DFT results

Crystal & Symmetry & Theory & Electron mean free path at 300 K [nm] \\
\hline
TiBeSi & P63/mmc & phonons alone in PBEsol, at 300 K & 15.5 \\
Th2SbAs & R-3m & phonons alone in PBEsol, at 300 K & 9.0 \\
BaPtC3 & P6/mmm & phonons alone in PBEsol, at 300 K & 32.7 \\
B2 MgAg & Pm-3m & phonons alone in PBEsol, at 300 K & 25.8 \\
Ti2SiAs3 & P-4m2 & phonons alone in PBEsol, at 300 K & 7.5 \\
V2WOs & Fm-3m & phonons alone in PBEsol, at 300 K & 8.5 \\
trigonal SrGe2 & - & phonons alone in PBEsol, at 300 K & 17.3 \\
MgTiB4 & P6/mmm & phonons alone in PBEsol, at 300 K & 29.8 \\
KSr2Cu2 & P-6m2 & phonons alone in PBEsol, at 300 K & 23.7 \\
CaZn & Pm-3m & phonons alone in PBEsol, at 300 K & 7.4 \\
PaGeAs & P4/nmm & phonons alone in r2SCAN, at 300 K & 7.0 \\
ZrCu4Ag & F-43m & phonons alone in PBEsol, at 300 K & 3.9 \\